m-hafnia, Lu incorporated on the Hf sublattice paired with Lu incorporated on the Hf sublattice ($\mathrm{Lu_{Hf}}$–$\mathrm{Lu_{Hf}}$), total magnetic moment 1 μB for q = -1 and 0 μB for q = -2, metastable configuration at q = -2; HISS (remark: one charge is never the lowest (negative U); the pair isn't bound at some charges; such values missed their lab check); luminescence band width at 0 K for capture of an electron by the defect with charge -1: 0.54 eV